## spinel CdCr₂O₄
revTPSS results
lattice parameter a: 8.625 Å
expt.: a = 8.57 Å (spinel structure)

## alpha-MnMoO4 (C2/m)
PBEsol results
theoretical direct band gap: 1.05 eV